Computed values

ScZr in Pmmn, No. 59; r²SCAN, fully quasi-harmonic; mean linear thermal expansion at 300 K in the full quasi-harmonic approximation by r2SCAN 6.8 10⁻⁶/K
epsilon-CoSi; r²SCAN; mean linear thermal expansion at 300 K in the full quasi-harmonic approximation by r2SCAN 9.0 10⁻⁶/K; share of the positive part of the expansion at 300 K that modes with a negative Grüneisen parameter cancel, by r2SCAN 0.0 %; vs experiment: linear thermal expansion coefficient 11.1 10⁻⁶/K (293 to 1073 K)
half-Heusler YPdSb in F-43m; r²SCAN; mean linear thermal expansion at 300 K in the full quasi-harmonic approximation by r2SCAN 11.5 10⁻⁶/K; share of the other modes' expansion at 300 K that stiffening modes cancel, by r2SCAN 0.0 %
CaB₂C₄ in Amm2, No. 38; r²SCAN; mean linear thermal expansion at 300 K in the full quasi-harmonic approximation by r2SCAN 4.3 10⁻⁶/K; share of the other modes' expansion at 300 K that stiffening modes cancel, by r2SCAN 0.0 %
Zn₂VO₃(IO₄) in Pc, No. 7; r²SCAN; mean linear thermal expansion at 300 K in the full quasi-harmonic approximation by r2SCAN 10.4 10⁻⁶/K; share of the positive part of the expansion at 300 K that modes with a negative Grüneisen parameter cancel, by r2SCAN 2 %; mismatch between 17 × 10⁻⁶/K and the mean linear thermal expansion at 300 K by r2SCAN 7.1 10⁻⁶/K
CoNiBeSi in P4/nmm, No. 129; r²SCAN; mean linear thermal expansion at 300 K in the full quasi-harmonic approximation by r2SCAN 10.3 10⁻⁶/K; share of the positive part of the expansion at 300 K that modes with a negative Grüneisen parameter cancel, by r2SCAN 0.0 %
PrSbTe in P4/nmm, No. 129; r²SCAN+rVV10; mean linear thermal expansion at 300 K in the full quasi-harmonic approximation by r2SCAN 12.9 10⁻⁶/K; share of the positive part of the expansion at 300 K that modes with a negative Grüneisen parameter cancel, by r2SCAN 0.0 %; adiabatic warming under pressure at 300 K by r2SCAN with dispersion forces 8.0 K/GPa
zinc-blende ZnS in F-43m; r²SCAN; mean linear thermal expansion at 300 K in the full quasi-harmonic approximation by r2SCAN 7.4 10⁻⁶/K; share of the other modes' expansion at 300 K that stiffening modes cancel, by r2SCAN 10 %; vs experiment: linear thermal expansion coefficient 6.7 10⁻⁶/K (sphalerite, 313 K)
zinc-blende MgSe in F4̄3m, No. 216; r²SCAN+rVV10, fully quasi-harmonic; mean linear thermal expansion at 300 K in the full quasi-harmonic approximation by r2SCAN 5.6 10⁻⁶/K
Li5NdB16O28 in P1; r²SCAN; mean linear thermal expansion at 300 K in the full quasi-harmonic approximation by r2SCAN 4.7 10⁻⁶/K; share of the positive part of the expansion at 300 K that modes with a negative Grüneisen parameter cancel, by r2SCAN 18 %
rock-salt ZrC; r²SCAN, fully quasi-harmonic; mean linear thermal expansion at 300 K in the full quasi-harmonic approximation by r2SCAN 6.0 10⁻⁶/K; vs experiment: linear thermal expansion coefficient 6.7 10⁻⁶/K (B1 (NaCl), MC_x)
NaPd₂In in I4/mmm, No. 139; r²SCAN; mean linear thermal expansion at 300 K in the full quasi-harmonic approximation by r2SCAN 22.4 10⁻⁶/K; share of the positive part of the expansion at 300 K that modes with a negative Grüneisen parameter cancel, by r2SCAN 0.0 %; product of Young's modulus and the square of r2SCAN's mean linear expansion at 300 K 35.8 J/(m³ K²)
Y₃Au₃Sb₄ in I4̄3d, No. 220; r²SCAN; mean linear thermal expansion at 300 K in the full quasi-harmonic approximation by r2SCAN 14.5 10⁻⁶/K; share of the other modes' expansion at 300 K that stiffening modes cancel, by r2SCAN 0.0 %
ThPaC2 in R-3m; r²SCAN; mean linear thermal expansion at 300 K in the full quasi-harmonic approximation by r2SCAN 6.3 10⁻⁶/K; share of the other modes' expansion at 300 K that stiffening modes cancel, by r2SCAN 0.0 %
CaHF in F4̄3m, No. 216; r²SCAN, fully quasi-harmonic; mean linear thermal expansion at 300 K in the full quasi-harmonic approximation by r2SCAN 20.6 10⁻⁶/K
B32 NaIn; r²SCAN; mean linear thermal expansion at 300 K in the full quasi-harmonic approximation by r2SCAN 41.7 10⁻⁶/K; share of the positive part of the expansion at 300 K that modes with a negative Grüneisen parameter cancel, by r2SCAN 0.0 %; product of Young's modulus and the square of r2SCAN's mean linear expansion at 300 K 49.3 J/(m³ K²)
CaBe2Ge2-type PrNi₂As₂; r²SCAN; mean linear thermal expansion at 300 K in the full quasi-harmonic approximation by r2SCAN 14.9 10⁻⁶/K; share of the positive part of the expansion at 300 K that modes with a negative Grüneisen parameter cancel, by r2SCAN 0.0 %
Ba₃Ho₄O₉ in R3̄c, No. 167; r²SCAN; mean linear thermal expansion at 300 K in the full quasi-harmonic approximation by r2SCAN 9.2 10⁻⁶/K; share of the positive part of the expansion at 300 K that modes with a negative Grüneisen parameter cancel, by r2SCAN 3 %
tetragonal LaC2 in I4/mmm; r²SCAN, fully quasi-harmonic; mean linear thermal expansion at 300 K in the full quasi-harmonic approximation by r2SCAN 10.2 10⁻⁶/K
Be₂SiS₄ in I4̄2m, No. 121; r²SCAN, fully quasi-harmonic; mean linear thermal expansion at 300 K in the full quasi-harmonic approximation by r2SCAN 7.6 10⁻⁶/K
KW₂O₆ in Fm3̄m, No. 225; r²SCAN; mean linear thermal expansion at 300 K in the full quasi-harmonic approximation by r2SCAN 4.6 10⁻⁶/K; share of the other modes' expansion at 300 K that stiffening modes cancel, by r2SCAN 5 %
wurtzite BP; r²SCAN, fully quasi-harmonic; mean linear thermal expansion at 300 K in the full quasi-harmonic approximation by r2SCAN 3.1 10⁻⁶/K; vs experiment: BP (zincblende, F-43m): linear thermal expansion coefficient 3.65 10⁻⁶/K
ZrGe in Fm3̄m, No. 225; r²SCAN+rVV10, fully quasi-harmonic; mean linear thermal expansion at 300 K in the full quasi-harmonic approximation by r2SCAN 7.7 10⁻⁶/K
SmNbO₄ in P2/c, No. 13; r²SCAN; mean linear thermal expansion at 300 K in the full quasi-harmonic approximation by r2SCAN 7.4 10⁻⁶/K; share of the positive part of the expansion at 300 K that modes with a negative Grüneisen parameter cancel, by r2SCAN 0.0 %